Computed values

A neutral silicon-on-rhodium antisite in ScRhCuSi2 (space group I-4m2) (25-atom simulation cell, with respect to the elemental phases) was studied in vdW-DF-C09 (remark: doubtful: it includes the strain energy of another functional's geometry), where its ΔE_f equals 1.7 eV. The (101) face of Ag4Sn (space group I4/m) (3.5 Å thick film) was studied in DFT (PBEsol), where its surface energy σ equals 1.0 J/m². The (100) face of Pb3Sn2S5 (space group C2/m) (10.6 Å thick film) was studied in DFT (PBEsol), where its E_vac − E_VBM equals 5.0 eV. Within DFT (r2SCAN), the neutral sulfur self-interstitial in Zn6S5Se (space group P1) (36-atom simulation cell, with respect to the elemental phases) is found to have a ΔE_f of 2.3 eV. Cu2ZnSiSe4 (copper zinc silicon selenide) (space group Fmm2) was studied in PET-OMAD-S+D3(BJ) (machine-learned potential), where its average volume per atom equals 20 Å³/atom. Within DFT (PBEsol), the (001) face of anticotunnite lithium oxide (5.8 Å thick film) is found to have an E_vac − E_CBM of 1.1 eV. Sr3Ca2Al5Sn (space group P-6m2) was studied in WC, where its near-Fermi-level density of states (DOS, window half-width ≈ 0.4 eV) equals 0.452 states/eV per atom. Within MACE-MPA-0 (machine-learned potential), a neutral tungsten-on-molybdenum antisite in Ta3W2Mo3 (space group R-3m) (32-atom simulation cell, with respect to the elemental phases) is found to have a ΔE_f of 0.1 eV.